Computed values

Calculations on a single CH-for-Te substitution in freestanding 1L GaTe with r2SCAN+rVV10 (remark: not checked against measurements) yield a formation energy when neutral (from graphite, H2 gas and solid Te) of 2.43 eV.
With PBEsol (partly with r2SCAN force constants) + T-matrix and Boltzmann transport, we obtain for N on Si's site in diamond cubic Si in Fd-3m (charge -1, N relaxed off the site, no free-carrier scattering, 1e20 defects/cm³) (remark: the same calculation in r2SCAN missed its lab check on dopants that give free carriers; from a small supercell, whose images affect the defect strongly; sensitive to a small gap between the defect's levels) a mode-averaged phonon-defect scattering rate at ν = 1 THz of 0.93 ns⁻¹, a mode-averaged phonon-defect scattering rate at ν = 1.5 THz of 7.2 ns⁻¹, a mode-averaged phonon-defect scattering rate at ν = 2 THz of 55 ns⁻¹, a mode-averaged phonon-defect scattering rate at ν = 3 THz of 150 ns⁻¹, a mode-averaged phonon-defect scattering rate at ν = 4 THz of 100 ns⁻¹ and a mode-averaged phonon-defect scattering rate at ν = 6 THz of 130 ns⁻¹.
With harmonic transition-state theory on optB88-vdW//rev-vdW-DF2, we obtain for the Cl-transfer step from adsorbed AlHCl2 to the Ir(111) surface, AlHCl2* → AlHCl* + Cl* (remark: the same calculation in rev-vdW-DF2 missed its lab check on barriers) a log10 of the reactive uptake coefficient per gas-surface collision at T = 300 °C of 0.0.
With RPA@PBEsol//r2SCAN+rVV10, we obtain for SiH3(NMe2) adsorbed on amorphous SiO2 with 4.1 OH per nm² (molecularly adsorbed at 0.69 per nm²) (remark: not checked against measurements; one small patch, and a learned potential made the glass; the surface is metastable, as it has a lower form) an E_ads (negative for stable adsorption) of -0.68 eV.
Calculations on an O atom (bonded to 2 Ga and 1 Zn; 2.93 Å from the defect) at interstitial H (charge -1; as H on metal; nearest metals Zn at 1.7 Å, Zn at 1.8 Å, Zn at 1.9 Å, Ga at 3.1 Å and Ga at 3.5 Å) in amorphous Ga-Zn oxide (Ga:Zn = 2:1) with LAK on r2SCAN geometries (remark: such values missed their lab check; a learned potential made the glass; usually not the lowest form at this charge; includes a lasting rearrangement of the glass) yield a ¹⁷O quadrupole coupling C_Q (eQV_zz/h) of 5.10 MHz.
Calculations on a Co atom occupying a Ru lattice site in cubic RuAl in Pm-3m, No. 221 with DFT-PBEsol (remark: it's magnetic in only some functionals) yield a local magnetic moment of the Co defect atom, positive when parallel to the cell's total moment of 0.00 μB.
Calculations on an O atom (of a hydroxyl; neighbours Zn at 2.07 Å (which has 4 O), Zn at 2.08 Å (4 O), In at 2.30 Å (5 O); H at 0.973 Å; 0.97 Å from the defect) at an O vacancy holding two H (charge +2; as one H on metal and a hydroxyl; the missing O was bonded to 3 In; nearest metals In at 2.1 Å, In at 2.2 Å, In at 2.9 Å, Zn at 3.5 Å and In at 3.6 Å) in amorphous indium zinc oxide with an atomic In:Zn ratio of 1:5 with HSE06 on r2SCAN geometries (remark: such values missed their lab check; a learned potential made the glass) yield a ¹⁷O quadrupole coupling C_Q (eQV_zz/h) of -5.42 MHz and an asymmetry parameter of the nuclear quadrupole interaction of 0.35.
Calculations on an O atom (neighbours Ga at 1.87 Å (which has 4 O), Zn at 2.07 Å (4 O), In at 2.15 Å (5 O), In at 2.29 Å (5 O); 4.48 Å from the defect) at an O vacancy holding one H (charge 0; as H on metal; the missing O was bonded to 2 In and 1 Zn; nearest metals In at 1.8 Å, In at 2.0 Å, In at 2.6 Å, Ga at 3.2 Å and Ga at 3.3 Å) in a-InGaZnO4 cooled at a rate of 270 × 10¹² K/s with HSE06 on r2SCAN geometries (remark: not checked against measurements; a learned potential made the glass; this form is never the stable one in HSE06) yield a ¹⁷O isotropic hfcc of -42.3 MHz, a ¹⁷O hyperfine principal value (smallest in magnitude) of -32.1 MHz, a ¹⁷O hyperfine principal value (intermediate in magnitude) of -32.3 MHz and a ¹⁷O hyperfine tensor eigenvalue of greatest magnitude of -62.4 MHz.